Computed values

Task: estimate the RPA@r²SCAN result for ordered Al0.75In0.25Se (#221).
Answer: E_mix (ref. InSe and AlSe, both Fm-3m) 43.36 meV atom⁻¹